First-principles data

We ran scalar-relativistic r2SCAN on the Pd–Pt pair (neutral atoms, isolated) (lowest electronic state found, spin-unrestricted) and found that its expectation value of S² (0.4 Å apart) is 6.01, its expectation value of S² (0.45 Å apart) is 1.91, its expectation value of S² (0.5 Å apart) is 0.50, its expectation value of S² (0.6 Å apart) is 0.77, its expectation value of S² (0.7 Å apart) is 0.31 and its expectation value of S² (0.8 Å apart) is 2.01.